According to DFT (r2SCAN), Cs2TeSe2 (space group Cmc21) has a high-frequency dielectric constant ε∞ (r2SCAN) of 5.68.
At the DFT (r2SCAN) level, ZnSiN2 (space group Pmc21) shows a high-frequency dielectric constant ε∞ (r2SCAN) of 4.82.
At the DFT (r2SCAN) level, InCuGeSe4 (space group I-4) shows a high-frequency dielectric constant ε∞ (r2SCAN) of 8.48.
At the DFT (r2SCAN) level, Al4GeO8 (space group C2/m) shows a high-frequency dielectric constant ε∞ (r2SCAN) of 3.02.